Relaxed structures from a DFT study of one N2 molecule in amorphous As2Se3

They can include metastable forms, forms that only their symmetry keeps from distorting, and reference structures, such as a clean host or a free molecule. Many lattices were held, and may come from another functional. Learned potentials proposed many of the starting structures, and made any amorphous part.

A cell of the film with one added N2 (42 As, 2 N and 63 Se atoms), relaxed in r2SCAN+rVV10:
107
Lattice="14.9012 -0.2211 -0.0206 -0.2177 14.3998 -0.0265 -0.032 -0.0269 14.0221" pbc="T T T"
Se 13.23 8.639 -0.02
As 11.036 9.725 0.172
Se 1.739 12.038 0.18
As 12.345 3.553 0.329
As 5.711 6.127 0.43
As 4.625 1.253 0.676
As 2.062 4.193 0.854
As 1.111 0.588 1.046
As 9.456 5.362 1.144
Se 1.263 6.456 1.376
Se 6.368 10.707 1.824
Se 13.602 11.969 1.78
Se 0.528 2.812 2.044
Se 4.094 3.786 2.227
Se 9.576 7.508 2.279
As 4.006 10.475 2.349
Se 8.346 2.597 2.372
As 8.713 12.622 2.408
Se 10.836 13.87 2.639
Se 3.501 0.073 2.745
As 7.237 7.489 2.843
As -0.137 10.309 2.836
As 6.686 1 2.995
Se 12.658 8.979 3.107
As 10.553 2.789 3.409
Se 4.103 8.293 3.389
As 13.241 6.637 3.466
Se 0.744 6.935 3.626
Se 9.354 10.698 3.767
As 3.397 2.139 3.934
As 7.138 9.764 3.904
Se 14.768 0.175 4.246
Se 7.425 13.588 4.188
Se 13.574 3.549 4.427
Se 3.843 11.512 4.531
Se 10.833 0.712 4.645
Se 5.624 1.999 4.92
As 7.37 6.017 4.907
As 13.194 12.677 4.928
Se 0.172 11.373 4.987
Se 10.052 4.298 5.203
Se 5.097 6.252 5.634
As 4.255 9.373 5.595
Se 12.835 6.755 5.838
As 13.791 1.618 5.854
As 12.282 4.466 6.208
Se 8.674 7.663 6.188
Se 1.978 9.106 6.387
Se 11.838 9.913 6.581
Se 1.094 2.388 6.853
As 8.526 1.018 7.016
Se 2.317 13.511 7.005
As 4.98 4.234 7.051
Se 2 5.525 7.056
Se 13.106 13.285 7.276
Se 9.072 13.118 7.358
Se 7.346 4.007 7.514
Se 5.631 11.804 7.544
As 13.561 10.952 7.925
Se 10.374 2.14 8.116
As 7.23 8.189 8.053
As 0.457 4.175 8.337
As 2.208 7.632 8.287
As 1.23 0.187 8.741
As 10.915 9.099 8.659
Se 8.645 10.018 8.749
As 3.875 12.858 8.73
Se 6.93 0.81 8.843
N 11.047 5.702 8.829
Se -0.105 7.913 8.901
As 7.341 12.874 8.98
Se 4.629 5.139 9.249
Se 3.041 1.615 9.598
As 2.575 10.917 9.559
As 6.924 4.686 9.832
N 11.639 5.57 9.763
Se 7.948 6.873 9.941
Se 12.131 10.779 9.892
As 10.277 0.752 10.111
Se 1.518 3.228 10.332
Se 0.844 12.439 10.256
Se 12.609 0.329 10.528
As 12.72 2.771 10.609
As 0.422 8.801 11.114
As 10.353 2.89 11.439
Se 4.04 10.862 11.516
As 4.089 7.514 11.7
As 9.306 12.015 11.825
Se 13.297 7.579 11.889
As 6.424 -0.072 12.001
Se 1.742 6.97 11.991
Se 10.009 8.763 12.216
Se 4.609 5.247 12.389
As 2.975 12.906 12.383
Se 13.929 3.45 12.557
Se 6.228 2.126 12.723
Se 8.122 10.074 12.706
Se 8.326 13.865 13.036
Se 14.188 0.015 13.385
Se 2.56 1.428 13.365
Se 7.806 5.675 13.411
As 14.267 12.028 13.446
Se 11.116 12.075 13.452
Se 10.741 1.903 13.579
Se 11.218 5.556 13.587
Se 5.003 8.365 13.78
Se 4.945 13.218 13.892

A cell of the film with one added N2 (42 As, 2 N and 63 Se atoms), relaxed in r2SCAN+rVV10:
107
Lattice="14.9012 -0.2211 -0.0206 -0.2177 14.3998 -0.0265 -0.032 -0.0269 14.0221" pbc="T T T"
Se 4.972 13.422 -0.029
As 10.825 9.739 0.166
As 12.117 3.885 0.294
As 5.485 6.118 0.283
Se 1.708 12.191 0.324
As 8.91 5.348 0.519
As 4.546 1.405 0.696
As 1.838 4.284 0.945
As 0.99 0.682 1.085
Se 1.083 6.552 1.547
Se 6.194 10.639 1.822
Se 13.515 11.879 1.802
Se 9.402 7.264 1.968
Se 0.292 2.866 2.099
Se 8.561 2.407 2.341
Se 3.917 3.935 2.266
As 8.599 12.604 2.396
As 3.873 10.447 2.528
Se 3.46 0.195 2.738
As 7.105 7.414 2.671
Se 10.802 13.686 2.699
As 14.697 9.992 2.79
As 6.71 1.052 2.982
Se 12.572 8.897 3.075
As 10.74 2.522 3.479
Se 3.998 8.254 3.546
As 13.16 6.59 3.624
Se 9.254 10.641 3.669
Se 0.649 6.959 3.827
As 7.076 9.635 3.836
As 3.375 2.241 3.965
Se 7.327 13.583 4.189
Se 14.882 0.183 4.308
As 7.387 5.881 4.644
Se 13.611 3.524 4.662
Se 3.981 11.476 4.715
Se 10.89 0.457 4.767
Se 5.628 2.115 4.879
Se 0.284 11.329 4.907
As 13.328 12.678 4.968
Se 10.112 4.208 5.052
Se 5.22 6.17 5.631
Se 8.889 7.506 5.737
As 4.34 9.312 5.744
As 13.953 1.562 6.011
Se 12.756 6.718 6.002
As 12.17 4.426 6.348
Se 12.279 9.862 6.503
Se 2.069 9.184 6.628
Se 1.284 2.378 6.906
As 8.563 0.783 7.066
Se 2.455 13.473 7.122
As 5.112 4.252 7.188
Se 2.167 5.572 7.174
Se 7.473 3.697 7.269
Se 13.333 13.243 7.339
Se 9.139 12.896 7.43
Se 5.677 11.699 7.662
As 7.862 7.674 7.892
Se 10.437 2.008 7.987
As 13.88 10.936 7.964
As 0.601 4.167 8.361
As 2.197 7.64 8.476
As 11.316 8.962 8.54
Se 9.012 9.707 8.504
As 1.385 0.231 8.805
Se 14.724 7.572 8.877
As 3.946 12.76 8.882
Se 7.069 0.631 8.995
As 7.438 12.691 9.089
Se 5.295 5.295 9.343
Se 9.103 6.239 9.382
As 7.539 4.393 9.598
Se 3.183 1.659 9.706
Se 12.348 10.717 9.839
As 2.56 10.898 9.781
Se 13.32 1.437 9.946
N 5.386 8.99 9.866
As 11.005 0.759 9.984
N 6.325 8.601 10.325
Se 1.665 3.31 10.391
Se 0.891 12.519 10.378
As 12.704 3.687 10.663
As 0.033 8.771 11.121
As 10.402 2.806 11.341
Se 12.839 7.576 11.76
Se 3.994 10.96 11.766
As 9.296 12.167 11.825
As 3.472 7.359 11.869
As 6.39 0.07 12.025
Se 9.809 8.937 12.146
Se 1.154 6.933 12.239
As 2.953 13.032 12.506
Se 3.998 5.126 12.583
Se 6.131 2.279 12.678
Se 13.882 3.79 12.745
Se 7.967 10.315 12.659
Se 7.41 6.222 12.884
Se 8.352 14.081 12.966
Se 10.796 5.538 13.116
Se 14.081 -0.001 13.42
Se 2.452 1.556 13.422
Se 10.874 1.946 13.516
As 14.268 12.04 13.501
Se 11.056 12.111 13.515
Se 4.542 8.296 13.861
Se 12.891 8.467 13.96

A cell of the film with one added N2 (42 As, 2 N and 63 Se atoms), relaxed in r2SCAN+rVV10:
107
Lattice="14.9012 -0.2211 -0.0206 -0.2177 14.3998 -0.0265 -0.032 -0.0269 14.0221" pbc="T T T"
Se 4.969 13.434 0.035
As 10.979 9.824 0.118
As 12.334 3.61 0.362
As 5.684 6.229 0.391
Se 1.733 12.194 0.412
As 4.592 1.479 0.624
As 1.81 4.375 0.707
As 1.071 0.753 1.146
As 9.26 5.404 1.162
Se 1.045 6.621 1.363
Se 13.503 11.825 1.841
Se 8.844 2.069 1.892
Se 3.938 4.113 1.913
Se 6.257 10.718 1.868
Se 0.431 2.975 2.073
Se 9.488 7.593 2.212
As 8.656 12.634 2.406
As 3.914 10.521 2.503
As 6.814 1.117 2.673
As 7.161 7.547 2.808
As 14.682 9.92 2.817
Se 10.899 13.626 2.779
Se 3.59 0.473 2.882
Se 12.543 8.88 3.095
As 10.78 2.472 3.343
As 13.09 6.537 3.481
Se 3.99 8.308 3.473
Se 0.592 6.852 3.667
As 3.66 2.642 3.844
Se 9.237 10.751 3.824
As 7.048 9.774 3.942
Se 6.112 2.887 4.134
Se 7.335 13.716 4.087
Se 14.796 0.096 4.272
Se 13.599 3.461 4.683
Se 3.948 11.51 4.712
Se 10.86 0.498 4.758
As 7.374 6.03 4.822
Se 9.988 4.147 4.859
As 13.266 12.567 4.94
Se 0.207 11.203 4.977
Se 5.098 6.171 5.572
As 4.301 9.321 5.698
Se 12.63 6.642 5.846
As 13.882 1.454 6.002
Se 8.661 7.701 6.075
N 4.552 0.795 6.244
As 12.026 4.368 6.225
N 5.467 0.161 6.313
Se 2.042 9.083 6.574
Se 12.035 9.767 6.584
Se 1.236 2.179 6.853
Se 2.065 5.446 7.031
As 8.439 0.852 7.099
As 4.996 4.194 7.058
Se 2.136 13.126 7.213
Se 13.18 13.149 7.313
Se 7.374 3.831 7.396
Se 8.993 12.944 7.379
Se 10.333 2.074 7.943
Se 5.556 11.486 7.871
As 13.701 10.832 7.957
As 7.417 8 8.121
As 0.57 3.989 8.274
As 2.202 7.482 8.373
As 11.08 8.926 8.649
Se 8.823 9.857 8.749
As 1.222 0.029 8.892
Se 14.752 7.48 8.856
As 3.805 12.68 8.916
Se 7.03 0.644 9.094
As 7.38 12.697 9.108
Se 4.852 5.186 9.238
Se 3.092 1.428 9.688
As 7.126 4.514 9.721
Se 8.416 6.558 9.762
Se 13.209 1.376 9.948
Se 12.238 10.632 9.898
As 2.504 10.84 9.899
As 10.841 0.901 9.992
Se 1.646 3.172 10.31
Se 0.794 12.422 10.54
As 12.763 3.674 10.623
As 0.223 8.699 11.069
As 10.426 2.981 11.363
As 3.931 7.555 11.727
As 9.285 12.09 11.714
Se 13.086 7.488 11.83
Se 4.017 10.915 11.807
As 6.372 -0.043 12.03
Se 1.596 6.962 12.067
Se 9.905 8.822 12.219
Se 4.523 5.313 12.401
Se 6.183 2.198 12.634
Se 8.045 10.197 12.622
As 2.964 13.005 12.576
Se 13.98 3.789 12.676
Se 8.337 13.955 12.932
Se 7.753 5.793 13.33
Se 11.117 12.14 13.323
Se 2.464 1.516 13.378
Se 11.024 1.833 13.352
Se 14.108 0.042 13.565
Se 11.057 5.509 13.621
As 14.314 12.076 13.569
Se 4.894 8.445 13.762
Se 13.061 8.575 13.915

A cell of the film with one added N2 (42 As, 2 N and 63 Se atoms), relaxed in r2SCAN+rVV10:
107
Lattice="14.9012 -0.2211 -0.0206 -0.2177 14.3998 -0.0265 -0.032 -0.0269 14.0221" pbc="T T T"
As 11.05 9.805 0.037
Se 1.713 12.16 0.254
As 5.691 5.977 0.38
As 12.387 3.547 0.584
As 4.621 1.324 0.74
As 1.092 0.647 1.047
As 2.096 4.284 1.032
As 9.346 5.263 1.19
Se 1.264 6.533 1.577
Se 5.876 10.905 1.745
Se 13.479 11.827 1.745
Se 0.543 2.856 2.145
As 8.61 13.001 2.182
Se 9.444 7.419 2.289
Se 8.263 2.44 2.444
Se 4.093 3.808 2.418
Se 9.118 10.629 2.38
As 7.063 7.584 2.688
As 14.649 9.919 2.744
As 3.685 10.701 2.731
Se 10.89 13.859 2.709
Se 3.416 0.062 2.752
As 6.619 0.855 3.162
Se 12.529 8.88 3.18
As 10.499 2.704 3.427
As 13.181 6.581 3.632
Se 4.011 8.437 3.551
As 7.119 9.954 3.554
Se 0.679 6.971 3.817
As 3.335 2.084 4.017
Se 14.81 0.11 4.255
Se 7.498 13.439 4.26
Se 13.523 3.45 4.545
Se 10.8 0.673 4.71
As 7.258 6.088 4.707
Se 0.357 11.251 4.845
Se 4.178 11.586 4.924
As 13.365 12.539 4.939
Se 5.528 1.828 5.071
Se 10.018 4.36 5.091
N 9.926 10.847 5.365
N 10.246 11.914 5.386
Se 4.999 6.186 5.508
As 4.423 9.325 5.794
As 13.791 1.482 5.915
Se 12.832 6.618 6.028
Se 8.637 7.678 5.953
As 12.145 4.349 6.279
Se 2.153 9.146 6.635
Se 12.551 9.627 6.634
Se 1.111 2.299 6.869
As 4.939 4.244 7.021
Se 2.046 5.47 7.014
Se 2.372 13.448 7.114
As 8.43 0.995 7.208
Se 7.333 3.895 7.263
Se 13.311 13.143 7.305
Se 5.669 11.677 7.845
Se 9.092 13.209 7.835
Se 10.206 2.328 8.142
As 7.56 8.056 8.065
As 13.98 10.895 8.085
As 0.459 4.142 8.285
As 2.31 7.482 8.371
As 11.326 8.888 8.61
Se 9.077 9.874 8.551
As 1.295 0.237 8.781
Se -0.017 7.696 8.921
As 3.848 12.772 8.906
Se 6.752 0.84 8.977
Se 4.919 5.303 9.18
As 7.235 12.946 9.279
Se 3.086 1.711 9.612
As 7.187 4.556 9.603
Se 8.56 6.539 9.652
As 2.521 10.878 9.774
Se 13.222 1.567 9.943
Se 12.398 10.631 9.898
As 10.847 1.105 10.126
Se 1.575 3.356 10.315
Se 0.871 12.51 10.436
As 12.878 3.79 10.879
As 0.375 8.631 11.131
As 10.501 3.16 11.542
As 9.293 12.062 11.593
As 4.009 7.433 11.747
Se 4.027 10.912 11.702
Se 13.209 7.424 11.808
As 6.315 0.078 11.985
Se 1.681 6.861 12.134
Se 9.909 8.799 12.164
Se 4.642 5.165 12.289
As 2.967 13 12.441
Se 8.028 10.165 12.463
Se 8.343 14.005 12.71
Se 6.281 2.228 12.881
Se 14.076 3.617 12.938
Se 11.045 12.137 13.3
Se 14.138 0.035 13.381
Se 2.563 1.539 13.407
Se 7.817 5.624 13.372
As 14.268 12.069 13.44
Se 10.884 1.946 13.557
Se 4.967 8.217 13.832
Se 13.175 8.665 13.793
Se 11.29 5.578 13.895
Se 4.96 13.35 13.938

A cell of the film with one added N2 (42 As, 2 N and 63 Se atoms), relaxed in r2SCAN+rVV10:
107
Lattice="14.9012 -0.2211 -0.0206 -0.2177 14.3998 -0.0265 -0.032 -0.0269 14.0221" pbc="T T T"
Se 11.36 5.63 0.033
As 10.991 9.591 0.073
Se 1.661 12.063 0.124
As 5.696 6.032 0.312
As 12.293 3.446 0.489
As 4.574 1.221 0.635
As 2.087 4.212 0.814
As 1.04 0.616 0.972
As 9.306 5.31 1.235
Se 1.322 6.482 1.354
Se 6.285 10.758 1.744
Se 13.543 11.906 1.703
Se 0.531 2.85 2.012
Se 4.1 3.745 2.184
Se 9.418 7.498 2.247
Se 8.329 2.341 2.255
As 3.944 10.581 2.357
As 8.69 12.609 2.408
Se 3.369 0.036 2.688
As 7.056 7.519 2.698
As -0.121 10.245 2.668
Se 10.837 13.802 2.737
Se 12.678 8.894 2.932
As 6.629 0.828 2.978
Se 4.012 8.36 3.33
As 10.498 2.646 3.357
As 13.263 6.569 3.385
Se 0.759 6.913 3.6
Se 9.294 10.606 3.658
As 7.043 9.763 3.811
As 3.345 2.102 3.874
Se 14.709 0.146 4.169
Se 7.414 13.484 4.237
Se 13.511 3.457 4.464
Se 3.91 11.543 4.576
Se 10.777 0.655 4.732
As 7.19 5.956 4.676
Se 0.252 11.292 4.811
As 13.239 12.568 4.793
Se 5.564 1.888 4.863
Se 10.002 4.401 4.922
Se 4.936 6.167 5.448
As 4.247 9.351 5.569
Se 12.832 6.712 5.755
As 13.755 1.514 5.871
Se 8.5 7.594 5.955
As 12.136 4.471 6.135
Se 11.763 9.839 6.238
Se 1.974 9.075 6.368
Se 1.086 2.266 6.796
As 4.825 4.175 6.902
Se 1.97 5.442 6.917
Se 2.372 13.434 6.98
As 8.425 0.94 7.056
Se 7.212 3.848 7.214
Se 13.165 13.071 7.152
Se 5.728 11.775 7.542
Se 9.211 13.163 7.553
As 13.533 10.664 7.651
Se 10.156 2.437 7.842
As 7.22 7.969 7.969
As 0.43 4.087 8.223
As 2.218 7.508 8.193
As 10.869 8.723 8.193
Se 8.706 9.777 8.55
As 1.236 0.051 8.707
As 3.924 12.772 8.713
Se -0.102 7.73 8.779
Se 6.941 0.739 8.977
Se 4.7 5.111 9.114
As 7.396 12.822 9.061
As 2.66 10.792 9.521
Se 2.989 1.55 9.579
As 6.988 4.475 9.559
Se 12.132 10.209 9.587
Se 8.198 6.559 9.657
Se 13.093 1.893 9.786
As 10.702 1.498 9.978
N 12.141 13.431 10.009
Se 1.517 3.243 10.25
Se 0.876 12.261 10.155
As 12.894 4.077 10.826
N 12.717 12.933 10.825
As 0.35 8.655 10.989
As 10.466 3.577 11.379
Se 4.039 10.82 11.54
As 4.041 7.438 11.626
Se 13.215 7.446 11.761
As 9.284 11.964 11.775
Se 1.692 6.869 11.93
As 6.375 -0.112 11.981
Se 9.989 8.716 12.07
Se 4.621 5.173 12.249
As 2.93 12.871 12.317
Se 8.072 9.99 12.552
Se 6.206 2.083 12.752
Se 14.019 3.657 12.894
Se 8.294 13.826 12.956
Se 10.736 2.097 13.234
Se 14.113 0.043 13.287
Se 2.524 1.426 13.307
Se 7.831 5.651 13.346
As 14.199 12.054 13.376
Se 11.008 11.98 13.5
Se 4.958 8.268 13.713
Se 13.182 8.548 13.848
Se 4.875 13.19 13.856

A cell of the film with one added N2 (42 As, 2 N and 63 Se atoms), relaxed in r2SCAN+rVV10:
107
Lattice="14.4986 0.0658 0.3982 0.066 14.5726 -0.5141 0.3982 -0.5143 14.3585" pbc="T T T"
Se 4.467 5.595 0.251
As 11.913 3.522 0.441
Se 7.628 3.281 0.517
Se 8.583 13.641 0.549
As 0.989 13.919 0.555
Se 12.481 7.048 0.919
As 0.079 5.898 1.028
Se 3.264 14.099 1.314
As 8.873 8.652 1.353
Se 0.32 11.726 1.442
Se 10.9 1.634 1.55
Se 2.741 3.343 1.601
Se 13.883 3.644 1.824
Se 10.181 10.578 1.787
Se 3.928 10.33 1.872
As 4.976 4.188 2.108
As 7.085 12.864 2.256
As 8.881 2.536 2.492
As 9.675 4.921 2.661
As 3.493 8.064 2.695
Se 1.144 8.578 2.855
Se 6.876 8.575 2.858
Se 5.958 0.413 3.208
Se 11.567 13.294 3.276
Se 0.164 6.499 3.366
As 5.427 10.517 3.73
Se 10.231 7.944 3.799
Se 7.622 5.269 3.878
As 13.849 12.675 3.871
As 2.23 -0.041 3.974
As 2.226 3.716 3.958
Se 4.115 5.2 4.21
Se 11.275 4.695 4.432
Se 8.269 13.08 4.359
As 8.131 7.541 4.715
Se 3.603 12.987 4.742
Se 13.628 1.784 4.791
As 11.227 2.322 4.819
Se 4.306 8.759 4.928
Se 13.129 10.599 4.854
Se 3.417 1.808 4.95
As 10.938 11.669 4.98
As 6.544 0.129 5.613
As 1.689 11.74 5.551
Se 7.705 2.226 5.766
Se 7.631 10.423 6.47
Se 11.154 13.321 6.772
Se 2.434 6.66 6.918
As 2.033 4.306 7.029
Se 0.715 13.385 7.077
As 13.672 2.061 7.186
Se 11.311 2.508 7.237
As 6.005 11.986 7.223
Se 11.016 6.684 7.337
Se 2.917 10.724 7.364
Se 14.129 4.437 7.473
Se 14.126 8.722 7.685
Se 8.091 4.834 7.773
Se 10.75 9.926 7.849
Se 7.571 13.727 7.983
As 8.084 2.441 8.151
Se 3.798 -0.078 8.343
As 7.788 8.914 8.405
As 12.067 11.854 8.447
As 0.858 7.142 8.677
As 2.393 12.748 8.702
Se 5.391 8.672 8.798
As 12.09 8.213 8.88
As 10.081 5.269 9.043
Se 5.902 2.49 9.151
Se 2.66 4.054 9.373
As 5.543 10.944 9.528
As 5.716 0.175 9.824
N 12.011 1.523 10.063
Se 2.193 8.605 10.061
Se 7.841 10.596 10.129
As 0.725 3.07 10.326
N 10.961 1.368 10.4
Se 10.934 12.581 10.449
Se 9.206 7 10.56
Se 14.254 10.962 10.675
Se 1.545 0.843 10.944
Se 4.851 5.794 11.007
As 13.152 13.033 11.347
Se 8.641 3.8 11.595
As 2.81 6.893 11.688
As 4.074 13.576 11.708
Se 12.099 5.119 11.807
Se 8.248 0.263 12.198
As 6.08 7.55 12.151
Se 1.327 3.874 12.519
As 9.828 5.703 12.5
Se 11.982 8.767 12.587
Se 1.964 12.725 12.669
Se 5.925 12.45 12.794
As 13.378 6.828 12.934
As 13.977 10.153 12.939
Se 4.592 1.174 13.049
Se 4.009 8.533 12.994
Se 13.128 1.444 13.141
As 9.499 2.121 13.094
As 0.984 1.556 13.215
Se 12.979 12.249 13.634
As 6.624 0.088 14.011
Se 7.976 9.484 14.005
As 9.839 10.999 14.007
Se 6.871 6.261 14.069

A cell of the film with one added N2 (42 As, 2 N and 63 Se atoms), relaxed in r2SCAN+rVV10:
107
Lattice="14.4986 0.0658 0.3982 0.066 14.5726 -0.5141 0.3982 -0.5143 14.3585" pbc="T T T"
Se 4.418 5.477 0.139
As 11.84 3.498 0.421
As 1.013 13.912 0.528
Se 7.779 3.257 0.603
Se 8.543 13.614 0.581
Se 12.463 7.102 0.938
As 8.795 8.567 1.319
Se 0.34 11.698 1.343
Se 3.292 14.07 1.294
As 14.545 5.971 1.377
Se 2.656 3.241 1.518
Se 11.042 1.572 1.636
Se 13.815 3.663 1.777
Se 3.982 10.298 1.808
Se 10.1 10.485 1.829
As 4.891 4.073 2.003
As 7.004 12.878 2.269
As 8.987 2.396 2.568
As 3.465 8.049 2.623
Se 1.118 8.575 2.762
As 9.792 4.765 2.895
Se 6.863 8.426 2.9
Se 11.532 13.174 3.13
Se 5.961 0.454 3.253
Se 0.163 6.495 3.319
As 5.463 10.426 3.686
Se 10.294 7.841 3.785
As 13.823 12.616 3.768
As 2.225 -0.092 3.945
As 2.138 3.682 3.871
Se 7.678 5.175 3.958
Se 4.037 5.15 4.067
Se 8.203 12.983 4.372
Se 11.329 4.511 4.73
As 8.227 7.465 4.746
Se 3.648 12.97 4.7
Se 13.128 10.541 4.77
Se 3.313 1.807 4.947
Se 4.233 8.739 4.874
As 10.925 11.597 4.893
Se 13.673 1.635 5.039
As 11.271 2.156 5.186
As 1.732 11.719 5.491
As 6.55 0.085 5.658
Se 7.798 2.131 5.822
Se 7.504 10.32 6.53
Se 11.152 13.342 6.585
Se 2.229 6.879 6.841
As 1.994 4.505 6.897
N 5.84 6.282 7.037
Se 0.746 13.411 6.968
N 5.151 5.424 7.21
Se 2.904 10.729 7.35
As 5.946 11.957 7.252
As 13.871 2.127 7.387
Se 14.109 4.541 7.414
Se 11.008 6.812 7.418
Se 11.489 2.343 7.636
Se 8.439 4.648 7.753
Se 14.014 8.912 7.784
Se 7.577 13.673 7.961
Se 10.65 10.128 8.078
As 8.223 2.282 8.203
Se 3.823 -0.057 8.328
As 12.148 12.035 8.33
As 7.69 8.911 8.531
As 2.369 12.781 8.648
As 0.748 7.268 8.695
As 11.999 8.366 8.998
Se 5.291 8.734 8.964
As 10.301 5.261 9.114
Se 6.029 2.464 9.188
Se 2.707 4.093 9.206
As 5.485 11.023 9.609
As 5.75 0.154 9.817
Se 2.136 8.666 10.099
Se 11.25 13.416 10.094
As 0.769 3.155 10.201
Se 7.78 10.656 10.187
Se 9.204 6.895 10.619
Se 14.086 11.069 10.601
Se 1.574 0.929 10.841
Se 4.82 5.79 10.964
As 13.342 13.281 11.345
Se 8.848 3.689 11.631
As 2.776 6.891 11.65
As 4.057 13.621 11.674
Se 12.217 5.217 11.844
Se 8.256 0.22 12.214
As 6.056 7.508 12.156
Se 1.325 3.931 12.422
As 9.922 5.652 12.553
Se 11.927 8.851 12.639
Se 1.946 12.762 12.618
Se 5.863 12.49 12.827
Se 13.03 1.575 12.946
As 13.866 10.335 12.904
Se 4.591 1.218 13.013
As 13.401 6.974 12.982
Se 3.979 8.474 13.02
As 0.895 1.619 13.081
As 9.589 1.996 13.166
Se 12.812 12.411 13.557
As 6.598 0.119 14.008
Se 6.839 6.142 14.023
Se 7.893 9.447 14.057
As 9.771 10.957 14.066

A cell of the film with one added N2 (42 As, 2 N and 63 Se atoms), relaxed in r2SCAN+rVV10:
107
Lattice="14.4986 0.0658 0.3982 0.066 14.5726 -0.5141 0.3982 -0.5143 14.3585" pbc="T T T"
Se 5.709 7.055 0.106
As 1.277 13.304 0.134
Se 8.949 13.323 0.091
As 11.181 3.602 0.274
Se 3.818 5.613 0.359
Se 7.118 3.608 0.481
N 4.684 10.527 0.452
Se 0.593 11.043 0.845
N 5.444 11.272 0.78
Se 12.519 7.148 0.967
As 8.985 8.546 1.409
Se 10.526 10.379 1.407
Se 3.226 13.69 1.503
Se 10.213 1.828 1.584
As 14.413 5.789 1.564
Se 2.228 3.138 1.684
Se 13.345 3.546 1.863
As 4.499 3.983 1.935
As 8.045 12.64 2.217
As 8.265 2.867 2.522
Se 6.22 14.266 2.712
As 9.253 5.146 2.764
Se 7.119 9.272 2.79
Se 12.375 13.223 2.768
As 3.574 7.921 3.133
Se 3.163 10.354 3.405
As 14.418 12.081 3.359
Se 1.187 8.085 3.496
Se 9.404 14.094 3.636
Se 10.239 8.058 3.781
Se 14.46 6.105 3.94
As 2.089 -0.026 3.967
Se 7.296 5.709 3.998
As 2.07 3.497 4.108
Se 3.938 5.017 4.127
Se 11.021 4.708 4.352
Se 13.219 10.347 4.488
As 11.261 11.869 4.453
As 8.034 8.022 4.62
Se 3.612 1.719 4.67
Se 13.42 2.112 4.919
As 10.992 2.377 4.927
Se 3.299 13.184 5.06
As 7.276 -0.009 5.367
Se 4.573 7.929 5.353
As 4.421 10.322 5.455
Se 7.407 2.415 5.585
As 1.358 12.149 6.045
Se 7.885 11.2 6.349
Se 11.52 13.418 6.353
Se 2.326 5.918 6.972
Se 11.248 6.654 7.134
As 13.297 1.741 7.305
Se 14.27 8.579 7.318
Se 2.712 10.591 7.277
As 6.156 12.526 7.327
Se 11.002 2.45 7.389
Se 10.933 10.025 7.385
As 1.804 3.627 7.452
Se 8.196 5.099 7.533
Se 0.731 13.808 7.767
As 8.007 9.339 7.947
As 7.973 2.725 7.956
As 12.366 11.885 7.991
Se 13.939 3.919 8.185
Se 5.585 9.034 8.34
As 0.637 6.875 8.425
Se 7.582 14.165 8.427
Se 3.883 0.341 8.463
As 12.194 8.33 8.558
As 10.173 5.385 8.874
Se 5.935 3.065 9.134
As 2.582 13.434 9.262
As 5.768 11.147 9.458
Se 2.598 3.627 9.756
Se 1.938 8.303 9.866
Se 8.076 10.71 9.929
Se 11.264 12.794 9.929
As 5.679 0.808 9.993
Se 9.443 7.299 10.236
Se 14.569 11.114 10.297
As 0.772 2.387 10.657
As 13.428 13.133 11.017
Se 4.693 5.98 11.075
As 2.377 6.508 11.461
Se 1.786 0.356 11.59
Se 8.606 4.392 11.596
As 4.551 13.586 11.741
Se 12.17 5.177 11.844
Se 8.526 0.77 12.174
As 10.006 6.247 12.326
Se 12.458 8.708 12.27
As 14.389 10.209 12.54
Se 6.626 12.58 12.47
As 5.258 7.784 12.583
Se 1.1 3.549 12.748
Se 2.982 11.885 12.703
As 13.616 6.744 12.991
Se 12.607 1.413 13.217
As 9.254 2.779 13.207
Se 2.926 8.074 13.222
Se 13.222 12.196 13.258
Se 8.376 9.049 13.538
Se 4.831 0.99 13.554
As 10.144 10.613 13.58
As 7.077 0.1 14.07
As 14.738 1.716 14.367
